Compound  Symmetry  System  Method  Remark  Result
an isolated pair of neutral Al and La atoms  -  lowest electronic state found, relative to the separate atoms  scalar-relativistic PBE0  not checked against measurements  interaction energy at a separation of 1.2 Å 68.35 eV; interaction energy at a separation of 1.3 Å 47.22 eV; interaction energy at a separation of 1.4 Å 31.87 eV; interaction energy at a separation of 1.5 Å 21.21 eV; interaction energy at a separation of 1.6 Å 13.91 eV; interaction energy at a separation of 1.8 Å 5.530 eV
reactant complex of the gas-phase ligand exchange AlH(CH3)2 + SiH3N(CH3)2 → AlH(N(CH3)2)(CH3) + SiH3CH3  -  spin singlet  ωB97M-V//ωB97X-D3(BJ)  not checked against measurements  ΔH(298 K) relative to separated reactants -101.5 kJ/mol
freestanding (010)-oriented ZrO2 thin film 6 cation layers thick, cut from the ferroelectric orthorhombic Pca2_1 phase  -  top and bottom surfaces each with 3 adsorbed H2O per 27 Å² cell, polar direction c  r2SCAN+rVV10  not checked against measurements  surface stress component parallel to the 5.08 Å lattice vector (positive = tensile) -1.08 N/m; surface stress τ transverse to the 5.08 Å unit-cell edge (τ > 0 tensile) -0.70 N/m; magnitude of the surface shear stress along the 5.08 Å cell edge 0.30 N/m
vacant O site near the boundary between non-crystalline Al2O3 and non-crystalline InGa3Zn2O8  -  distance to interface 2 = 1.9 Å, in a-Al2O3, Al coordination number 2  HISS  one site in one model; shallow levels aren't counted; a lower structure may be missing  most stable charge state over the full E_F range of the a-InGa3Zn2O8 bandgap 2 e
hexagonal La2O3  P-3m1  Al at the La position (Al(La)), charge -1, spin 1/2, about Cs symmetry, nucleus: Al with 4 O at 1.79 to 1.81 Å, part of the defect, 3.92 Å from the atom with the most spin  r2SCAN on HSE06 geometries  the cell is far too small for this state  ²⁷Al C_Q 8.38 MHz; Voronoi spin population of the atom 0.004 electrons
amorphous Ga-Zn-O with Ga:Zn = 1:2  -  Zn atom (bonded to 4 O; 3.85 Å from the defect) at an O vacancy holding one H (charge +1; as H on metal; the missing O was bonded to 2 Ga and 1 Zn; nearest metals Ga at 1.7 Å, Zn at 2.9 Å, Ga at 3.0 Å, Zn at 3.4 Å and Zn at 3.4 Å)  HSE06 on r2SCAN geometries  such values missed their lab check; a learned potential made the glass; the sign means little, as η is near 1  ⁶⁷Zn quadrupolar coupling constant C_Q -21.0 MHz
gaseous PtBr  -  name: platinum monobromide  binary-encounter-Bethe (BEB) theory on Hartree-Fock orbitals with an ωB97M-V threshold  not checked against measurements; its ionization threshold is unsure; Hartree-Fock's electronic state may differ from DFT's  maximum total electron-impact ionization cross section 10.8 Å²; E(σ_max) for electron-impact ionization 65 eV
Ag  Fm-3m  unsupported nanowire of diameter 1.32 nm with its axis along [110], made, 23 atoms per unit cell, T = 300 K, transport along the wire axis  PBEsol + non-self-consistent spin-orbit coupling on rescaled r2SCAN geometries  not checked against measurements  Sharvin conductance at a Fermi-level offset of -0.2 eV 16.8 G₀; Sharvin conductance at a Fermi-level offset of -0.1 eV 16.1 G₀; Sharvin conductance at a Fermi-level offset of +0.1 eV 16.1 G₀; Sharvin conductance at a Fermi-level offset of +0.2 eV 16.0 G₀
CHCHCHCH(a) → CHCHCHC(a) + H(a) on the Si-terminated (112) face of the tetragonal polymorph of MoSi2  -  -  harmonic transition-state theory on r2SCAN+rVV10//rev-vdW-DF2  the same calculation in rev-vdW-DF2 missed its lab check on barriers  log10 of the forward rate constant in s⁻¹ at 200 °C 4.1; log10 of the forward rate constant in s⁻¹ at 300 °C 5.8; log10 of the forward rate constant in s⁻¹ at 400 °C 6.9; log10 of the site-normalized backward rate constant in s⁻¹ at unit coverages, 300 °C 1.8
amorphous Si40C44H60 (SiC:H, [H] = 42 at.%)  -  one CO molecule  r2SCAN+rVV10  not checked against measurements; the glass is a bond-switching model; for the intact gas, which may also react with the glass  median lowest-site insertion energy E_ins (5 cells, free-gas reference, negative = bound) -0.09 eV; solution energy E_sol including ZPE at the lowest-energy site (vs. the free gas, negative = bound, median of 5 cells) -0.05 eV
Al2 Cu1  I4/mcm  unsupported (101) film with a thickness of 0.75 nm, made, [010] transport at 300 K, 12 atomic layers, two Al-terminated surfaces with an as-cut outer Al–Cu interlayer distance of 0.34 Å  RPBE on rescaled r2SCAN geometries  not checked against measurements  ballistic-limit G/W (chemical potential shift Δμ = -0.2 eV) 6.60 G₀/nm; ballistic-limit G/W (chemical potential shift Δμ = -0.1 eV) 6.31 G₀/nm; ballistic-limit G/W (chemical potential shift Δμ = +0.1 eV) 7.09 G₀/nm; ballistic-limit G/W (chemical potential shift Δμ = +0.2 eV) 7.38 G₀/nm
Ru monomer on monolayer WS2  -  -  transition-state theory on HSE06//r2SCAN+rVV10 with r2SCAN+rVV10's prefactor  the same calculation in r2SCAN+rVV10 missed its lab check on barriers  hopping rate per path in the easiest direction at 25 °C 0.15 s⁻¹; hopping rate per path in the easiest direction at 100 °C 100 s⁻¹; hopping rate per path in the easiest direction at 250 °C 190000 s⁻¹; hopping rate per path in the easiest direction at 400 °C 1.2e+07 s⁻¹
wurtzite GaN with substitutional Be (2.08% of cations) and substitutional O (2.08% of anions)  -  fully relaxed, single Ga47BeN47O SQS, single domain  DFT (LDA)  not checked against measurements  elastic constant C11 356 GPa; elastic constant C12 133 GPa; elastic constant C13 98 GPa; elastic constant C33 406 GPa; elastic constant C44 95 GPa
a-InGaZnO4 obtained at a quenching rate of 3 K ps⁻¹  -  O atom (bonded to 2 In, 1 Ga and 1 Zn at 1.95 to 2.37 Å), pristine structure from quench run 1  HSE06 on r2SCAN geometries  such values missed their lab check; a learned potential made the glass  oxygen-17 quadrupolar coupling C_Q 1.63 MHz
the reaction WOCl4(g) + 5 SiH4(g) → WSi2(s) + 2 SiCl2(g) + SiO(g) + 10 H2(g)  -  -  RPBE//rev-vdW-DF2  this method missed its lab check, putting depositions too far uphill  electronic energy change of the reaction, ΔE 1.49 eV; Gibbs free energy change at 200 °C for gaseous reactants and products each at 1 bar -2.91 eV; Gibbs free energy change at 300 °C for gaseous reactants and products each at 1 bar -3.74 eV; Gibbs free energy change at 400 °C for gaseous reactants and products each at 1 bar -4.59 eV
rutile-structured TiO2 with Ti-site Ge substitution (1 in 8 f.u.)  -  strained (110) film, lattice-matched in plane to RuO2, space group No. 8, Cm  DFT-PBEsol  not checked against measurements; for one orientation of the dopants  strain-induced energy change ΔE from the zero-stress state 89.0 meV per formula unit; mean in-plane stress σ_∥ (tension positive) 6.3 GPa; in-plane lattice-mismatch strain via basal parameter a (negative if compressive) -2.40 %; in-plane misfit strain from the c lattice constant (tensile positive) 5.36 %
breaking of the Si-Ge bond in a cluster model of SiGe, SiH(GeH3)F-GeH3, on reaction with OH⁻ in the aqueous phase  -  3 additional explicit H₂O, etchant at 1 mol L⁻¹, associative reaction path  ωB97M-V/SMD//B3LYP-D4  this method missed its lab check; in ωB97M-V/SMD it lies below a neighboring minimum, so is no barrier from that side  Gibbs free energy of the first transition state (Si-O bond formation and 2 H transfers) relative to the separated reactants at 25 °C 32.5 kJ/mol
a-Ta2O5 slab with 4.7 surface OH per nm²  -  inhibitor layer of 3-hexyne (bound by hexyne + H* → C6H11*), 1.27 nm² supercell  optB88-vdW//r2SCAN+rVV10  r2SCAN+rVV10 missed its lab check on layers' densities and losses; one patch of a glass that a learned potential made; the slab has a lower form; this layer may not form  stepwise reaction energy per added molecule for a coverage increase from 0 to 0.8 molecules/nm² -2.09 eV; stepwise reaction energy per added molecule for a coverage increase from 0.8 to 1.6 molecules/nm² -1.97 eV; stepwise reaction energy per added molecule for a coverage increase from 1.6 to 2.4 molecules/nm² -1.90 eV; stepwise reaction energy per added molecule for a coverage increase from 2.4 to 3.1 molecules/nm² -1.92 eV; stepwise reaction energy per added molecule for a coverage increase from 3.1 to 3.9 molecules/nm² -1.34 eV
amorphous Al2O3 layer on beta-Ga2O3(-201)  -  O atom (bonded to 3 Ga at 1.83 to 1.95 Å; 6.0 Å into the β-Ga2O3 from the interface) in a stack  PBEsol ΔSCF on HSE06 geometries  atoms' shifts narrowly missed their lab check; one small model of the interface; the glass has partly ordered  O 1s BE shift vs. the mean BE inside β-Ga2O3 -0.11 eV; initial-state part of the O 1s shift (relative to the mean line inside the β-Ga2O3) -0.22 eV; final-state (screening) part of the O 1s shift (relative to the mean line inside the β-Ga2O3) 0.11 eV
decomposition of chemisorbed or physisorbed Al(CH3)F to surface-bound Al(CH3) and F on Al/Rh-terminated RhAl(110)  -  -  RPBE//rev-vdW-DF2  this method puts whole depositions too far uphill  reaction energy relative to isolated adsorbed species, without coadsorbate interactions 0.59 eV
a-Al2O3 slab with 7.2 surface OH per nm²  -  reaction [C4H9O3P]H* + MoOCl4 → [C4H9O3P]MoOCl3* + HCl at a full inhibitor layer of butylphosphonic acid (bound by BuPO3H2 + OH* → PC4H10O3* + H2O; 5.4 per nm²), less one molecule per cell,, A = 1.11 nm², P = 10 Pa  transition-state theory on optB88-vdW//r2SCAN+rVV10  not checked against measurements; a chelated product may be lower; one patch of a glass that a learned potential made; the reference layer relaxed to a lower form; the slab has a lower form; with estimated vibrations  lg(k_rev/s⁻¹), T = 400 °C 6.9
interstitial molecular N2 in amorphous In-Ga-Zn-O with In:Ga:Zn of 2:3:1  -  adjacent to a void, where the charge 0 state is an N2 molecule with no metal bound to either N, Fermi energy at the conduction band edge, relative to gaseous N2  DD-PBE0  a learned potential made the glass; not checked against measurements; without dispersion; one site in one model  formation energy in charge state 0 0.20 eV
gaseous MoCp(NO)  -  name: (cyclopentadienyl)(nitrosyl)molybdenum  ωB97X-D3(BJ)  a ground state's spin is unsure  zero-point vibrational energy 2.512 eV
C  Fd-3m  Ag at a substitutional site (Ag(C))  r2SCAN with HSE06 band edges  less sure for a partly filled d or f shell; the host's gap may be too narrow  (+/0) charge transition level above the VBM 1.64 eV; donor ionization energy (+/0) 3.66 eV; acceptor ionization energy (0/−) 3.51 eV; (0/−) charge transition level below the CBM 1.79 eV; (−/2−) charge transition level above the VBM 4.54 eV; (−/2−) charge transition level below the CBM 0.76 eV
pristine W(110)  -  WCl5 adsorbed on a full inhibitor layer of (dimethylamino)trimethylsilane (bound by SiMe3(NMe2) → SiC5H14N* + ½ H2; 2.0 per nm²), less one molecule per cell,, A = 1.48 nm², P = 10 Pa  transition-state theory on r2SCAN+rVV10  not checked against measurements; with estimated vibrations  lg θ_eq for molecular adsorption at 400 °C, with no reactions considered 0.0
H_i defect in amorphous Ga-Zn oxide, cation ratio Ga:Zn = 5:1  -  N = 174 atoms, sample 6, E_F − E_CBM = 0, with respect to ½H2  DFT-HSE06  a learned potential made the glass; not checked against measurements; includes a lasting rearrangement of the glass  formation energy of a hydroxyl with two nearby trapped electrons at the most stable site in charge state -1 -0.15 eV
gas-phase electron-impact dissociative ionization HfOBr2 + e⁻ → Br⁺ + HfOBr + 2e⁻  -  -  ωB97M-V//ωB97X-D3(BJ)  not checked against measurements  E_th (thermochemical, 0 K) 16.04 eV
gaseous NiF(dmamp)  -  name: (1-dimethylamino-2-methyl-2-propoxo)fluoronickel  ωB97M-V//ωB97X-D3(BJ)  -  Ni 3d character of the excess-electron orbital in the relaxed anion 90 %; O 2p character of the excess-electron orbital in the relaxed anion 6 %; RMS radius of the excess-electron orbital in the relaxed anion 1.0 Å
polar Pca2₁ Hf0.5Zr0.5O2 containing Fe on 12.5% of cation sites together with compensating O-site vacancies on 3.12% of O sites  -  σ = 0, single SQS configuration, Hf14Zr14Fe4O62  DFT (LDA)  not checked against measurements  lattice constant a 5.188 Å; lattice constant b 4.976 Å; c-axis lattice parameter 5.013 Å
m-HfO2  -  vacancy-assisted diffusion of substitutional N on O sites, path: the lowest for long-range travel along one line, charge -1  DFT-PBEsol  not checked against measurements  migration energy barrier 2.93 eV
interstitial O in amorphous In-Ga-Zn oxide (In:Ga:Zn = 1:3:2)  -  at a site where it rests at charge 0 as a peroxide ion, with O bonded to Ga at 1.87 Å, Zn at 2.06 Å, Zn at 2.44 Å, and O bonded to Zn at 1.94 Å, Zn at 1.99 Å  DD-PBE0  a learned potential made the glass; not checked against measurements, and a related check on crystals missed; a single hole may be bound too weakly; one site in one model  effective correlation energy U_eff -1.46 eV
the gas-phase reaction Al(N(CH3)2)2Cl → Al(N(CH3)2)(CH3N)Cl + CH3  -  -  PBE0-D3(BJ)  not checked against measurements  enthalpy of reaction at 298 K 354.4 kJ/mol; entropy of reaction at 298 K and 1 bar 191 J/(mol K)